{"formula": "amorphous InGaZnO4", "case": "H atom (neighbours Ga at 1.56 Å (which has 3 O); nearest O at 2.45 and 2.49 Å) at an O vacancy holding two H (charge +1; as one H on metal and a hydroxyl; the missing O was bonded to 1 In and 2 Ga; nearest metals Ga at 2.0 Å, Ga at 2.2 Å, In at 2.3 Å, Zn at 2.9 Å and Zn at 3.0 Å)", "xc": "r2SCAN meta-GGA", "remark": "not checked against measurements; a learned potential made the glass; it may ionize in a larger cell; this form is never the stable one in HSE06", "isotropic ¹H hyperfine coupling [MHz]": 32.8, "principal ¹H hyperfine value (smallest in size) [MHz]": 28.9, "principal ¹H hyperfine value (middle in size) [MHz]": 29.9, "principal ¹H hyperfine value (largest in size) [MHz]": 39.5}
{"formula": "a-InGaZnO (In:Ga:Zn = 1:3:2)", "case": "H atom (neighbours Ga at 1.64 Å (which has 3 O), Ga at 1.97 Å (3 O); nearest O at 2.78 and 2.81 Å) at an O vacancy holding one H (charge 0; as H on metal; the missing O was bonded to 3 Ga; nearest metals Ga at 1.8 Å, Ga at 1.8 Å, Ga at 2.0 Å, Ga at 3.5 Å and Zn at 3.5 Å)", "xc": "LAK on r²SCAN geometries", "remark": "not checked against measurements; a learned potential made the glass; it may ionize in a larger cell; this form is never the stable one in HSE06", "isotropic ¹H hyperfine coupling [MHz]": 70, "principal ¹H hyperfine value (smallest in size) [MHz]": 57.0, "principal ¹H hyperfine value (middle in size) [MHz]": 57.0, "principal ¹H hyperfine value (largest in size) [MHz]": 97.0}
{"formula": "a-InGaZnO (In:Ga:Zn = 1:1:2)", "case": "H atom (neighbours Zn at 1.78 Å (which has 5 O); nearest O at 2.14 and 2.38 Å) with the most spin in its sphere at interstitial H (charge 0; as H on metal; nearest metals Zn at 1.8 Å, Ga at 2.7 Å, Zn at 2.9 Å, In at 2.9 Å and In at 3.2 Å)", "xc": "HSE06 on r²SCAN geometries", "remark": "a learned potential made the glass; the structure isn't a minimum in HSE06; this form is never the stable one in HSE06", "isotropic ¹H hyperfine coupling [MHz]": 1127, "principal ¹H hyperfine value (smallest in size) [MHz]": 1122, "principal ¹H hyperfine value (middle in size) [MHz]": 1128, "principal ¹H hyperfine value (largest in size) [MHz]": 1131}
{"formula": "a-InGaZnO (In:Ga:Zn = 4:1:1)", "case": "H atom (neighbours Zn at 1.75 Å (which has 4 O), Ga at 1.80 Å (4 O), In at 2.40 Å (4 O); nearest O at 2.52 and 2.55 Å) at an O vacancy holding one H (charge 0; as H on metal; the missing O was bonded to 2 In, 1 Ga and 1 Zn; nearest metals Zn at 1.9 Å, In at 1.9 Å, Zn at 2.7 Å, In at 2.7 Å and In at 3.5 Å)", "xc": "HSE06 on r²SCAN geometries", "remark": "not checked against measurements; a learned potential made the glass; it may ionize in a larger cell; this form is never the stable one in HSE06", "isotropic ¹H hyperfine coupling [MHz]": 33, "principal ¹H hyperfine value (smallest in size) [MHz]": 31.2, "principal ¹H hyperfine value (middle in size) [MHz]": 31.5, "principal ¹H hyperfine value (largest in size) [MHz]": 36.4}
{"formula": "a-InGaZnO (In:Ga:Zn = 1:1:4)", "case": "H atom (neighbours Zn at 1.57 Å (which has 3 O), In at 1.95 Å (4 O); nearest O at 2.34 and 2.54 Å) at an O vacancy holding one H (charge 0; as H on metal; the missing O was bonded to 2 In and 2 Zn; nearest metals In at 1.9 Å, In at 2.2 Å, Zn at 2.3 Å, Zn at 2.5 Å and In at 3.5 Å)", "xc": "LAK on r²SCAN geometries", "remark": "not checked against measurements; a learned potential made the glass; it may ionize in a larger cell; this form is never the stable one in HSE06", "isotropic ¹H hyperfine coupling [MHz]": 4.6, "principal ¹H hyperfine value (smallest in size) [MHz]": 3.2, "principal ¹H hyperfine value (middle in size) [MHz]": 3.9, "principal ¹H hyperfine value (largest in size) [MHz]": 6.8}
{"formula": "amorphous Ga2O3", "case": "H atom (neighbours Ga at 1.54 Å (which has 3 O), Ga at 1.93 Å (4 O); nearest O at 2.38 and 2.50 Å) at an O vacancy holding one H (charge 0; as H on metal; the missing O was bonded to 3 Ga; nearest metals Ga at 1.4 Å, Ga at 1.8 Å, Ga at 2.6 Å, Ga at 3.4 Å and Ga at 3.5 Å)", "xc": "HSE06 on r²SCAN geometries", "remark": "not checked against measurements; a learned potential made the glass; this form is never the stable one in HSE06", "isotropic ¹H hyperfine coupling [MHz]": 2.6, "principal ¹H hyperfine value (smallest in size) [MHz]": 0.9, "principal ¹H hyperfine value (middle in size) [MHz]": 1.3, "principal ¹H hyperfine value (largest in size) [MHz]": 5.6}
{"formula": "indium gallium oxide (amorphous, 1 In per 2 Ga)", "case": "H atom (neighbours In at 1.93 Å (which has 4 O), In at 2.03 Å (4 O); nearest O at 2.77 and 2.79 Å) at an O vacancy holding one H (charge 0; as H on metal; the missing O was bonded to 2 In and 1 Ga; nearest metals In at 1.8 Å, Ga at 1.9 Å, In at 2.4 Å, Ga at 3.2 Å and Ga at 3.3 Å)", "xc": "LAK on r²SCAN geometries", "remark": "not checked against measurements; a learned potential made the glass; it may ionize in a larger cell; this form is never the stable one in HSE06", "isotropic ¹H hyperfine coupling [MHz]": 159, "principal ¹H hyperfine value (smallest in size) [MHz]": 149, "principal ¹H hyperfine value (middle in size) [MHz]": 152, "principal ¹H hyperfine value (largest in size) [MHz]": 176}
{"formula": "amorphous In-Zn oxide (In:Zn = 2:1)", "case": "H atom (neighbours In at 1.85 Å (which has 4 O), In at 1.88 Å (4 O); nearest O at 2.57 and 2.59 Å) at an O vacancy holding two H (charge +1; as two H on metals; the missing O was bonded to 3 In and 1 Zn; nearest metals In at 2.2 Å, In at 2.2 Å, In at 2.5 Å, Zn at 2.6 Å and In at 3.3 Å)", "xc": "LAK on r²SCAN geometries", "remark": "a learned potential made the glass; the structure isn't a minimum in HSE06; this form is never the stable one in HSE06", "isotropic ¹H hyperfine coupling [MHz]": 47.9, "principal ¹H hyperfine value (smallest in size) [MHz]": 45.1, "principal ¹H hyperfine value (middle in size) [MHz]": 46.3, "principal ¹H hyperfine value (largest in size) [MHz]": 52.2}